Computed values

Compound & Space group & System & Functional & Result \\
\hline
Pd2Au5 & C2/c & (010) surface & r²SCAN & surface energy 1.10 J/m2 \\
Ti$_{4}$Fe$_{3}$Rh & P4/mmm, tetragonal & - & r²SCAN & site magnetic moment (max.) 1.48 μB; μ_0M_s 0.11 T; abs((N_↑ − N_↓)/(N_↑ + N_↓)) at E$_{F}$ 46 % \\
K$_{6}$Si$_{2}$OS$_{6}$ & P2$_{1}$/c, monoclinic & - & r²SCAN & elastic shear modulus 14 GPa; Young's modulus E 34 GPa \\
BaSi6N8 & Imm2 & - & r²SCAN & V/N 12.0 Å³/atom \\
Rb$_{2}$PbS$_{2}$ & P2$_{1}$/c, monoclinic & - & r2SCANh & net spin moment 0.00 μB per atom \\
EuGe3 & P63/mmc & - & r²SCAN & elastic shear modulus 24 GPa; Young's modulus E 61 GPa \\
Ta$_{5}$Mn$_{4}$Ru & P4/mmm, tetragonal & - & r²SCAN & bulk modulus B 259 GPa \\
TiV2C2 & Immm & (011) surface & r²SCAN & surface energy 2.75 J/m2 \\
scheelite-type BaWO$_{4}$ & I4$_{1}$/a, tetragonal & - & HSE & calculated band gap 6.34 eV \\
Ag3NbS4 & P-43m & - & r2SCAN+rVV10 & density 4.21 g/cm^3; E$_{hull}$ (compound itself excluded from the hull) 41 meV atom⁻¹; cohesive energy E$_{c}$ 4.08 eV atom⁻¹ \\
Sr$_{4}$H$_{7}$ & Pm, monoclinic & - & r²SCAN & V/N 16.6 Å³/atom \\
Li$_{4}$InF$_{7}$ & F$\bar{4}$3m, cubic & - & r²SCAN & net spin moment 0.00 μB per atom \\